Calculated properties

At the r²SCAN level, an In atom (bonded to 6 O; 3.98 Å from the defect) at an O vacancy holding two H (charge +2; as one H on metal and a hydroxyl; the missing O was bonded to 1 In and 3 Zn; nearest metals Zn at 2.0 Å, Zn at 2.0 Å, In at 2.1 Å, Zn at 2.4 Å and Zn at 3.6 Å) in amorphous phase of In-Ga-Zn-O with 1:1:2 cation stoichiometry (remark: such values missed their lab check, which had only other elements; a learned potential made the glass) shows an indium-115 quadrupolar coupling C_Q of -111 MHz and an electric field gradient asymmetry parameter of 0.32.
According to r²SCAN+rVV10, a single Ir adatom on Ir(111) with W in a quarter of its top layer (remark: the added element's arrangement is assumed) has a shortest distance to an Ir atom at the transition state of the lowest-barrier hop of 2.41 Å, a hTS of the easiest hop (zero at the clean surface's outermost atom) of 1.93 Å, a net atomic charge from Bader analysis at the saddle of the easiest hop of -0.13 e and an absolute Hirshfeld spin moment of the adatom at the saddle point of the easiest hop of 1.25 μB.
At the r²SCAN+rVV10//rev-vdW-DF2 level, the surface reaction Ni(PF3)4(ads) → Ni(PF3)3(ads) + PF3(ads) on Ni/Si-terminated NiSi(111) with preadsorbed Si at a coverage of 13.0 nm⁻² (slab cell with a surface area of 1.54 nm²) (remark: the same calculation in rev-vdW-DF2 missed its lab check on clean surfaces' barriers; the surface itself rearranges; the search may have missed a lower arrangement of the layer; the clean surface was searched harder than the layer; the clean surface's cell may differ in width; it binds differently on the clean surface) shows a coverage-induced shift of the transition-state energy from its clean-surface value, both relative to the gas phase of -0.06 eV.
According to r²SCAN ΔSCF, a Ga atom (with a share of the trapped electrons; neighbours O at 1.92, 2.04 and 2.27 Å; nearest metal Ga at 2.49 Å; 4.92 Å from the defect) at interstitial H (charge -1; as a hydroxyl; nearest metals Ga at 2.3 Å, Ga at 2.5 Å, Ga at 2.6 Å, Ga at 2.9 Å and Ga at 3.2 Å) in amorphous Ga2O3 (remark: not checked against measurements; a learned potential made the glass; metals trap two of the electrons, and in HSE06 such forms are almost never as stable as charge +1; includes a lasting rearrangement of the glass; without the cell's charged background, about 0.2 eV higher per unit of positive charge) has an EB(Ga 2p) − ⟨EB(Ga 2p, defect-free film)⟩ of -0.94 eV.